Computed values

r2SCAN+rVV10 run on PdTaNbTe6 (Cm) finished: mean bond length between the Pd site and its 4 nearest neighbours = 2.630 angstrom